Calculated properties

r2SCAN gives hexagonal Mn3Sn (P63/mmc) a modulus of rigidity (G) of 48 GPa and a Young's modulus (Y) of 120 GPa.